First-principles data

Q: What does HSE06 give for the In_Si-C_i associate in diamond cubic Si (charge 0, spin 1/2, about Cs symmetry, nucleus: Si with 4 Si at 2.32 to 2.36 Å, 3.36 Å from the atom with the most spin, mean of 2 alike) (remark: sensitive to the k-mesh; the isotropic part lacks core polarization)?
A: The A_iso(²⁹Si) is -44.2 MHz and the ²⁹Si anisotropic HFCC A_aniso (A∥ = A_iso + 2A_aniso) is -5.87 MHz.